First-principles data

When neutral V<sub>Cu</sub> in Cu<sub>2</sub>TlTe<sub>2</sub> (I4/mmm, No. 139) (25-atom cell) is calculated with PBEsol, the density of states N(E) averaged over approximately E<sub>F</sub> ± 0.4 eV is 0.389 states/eV per atom.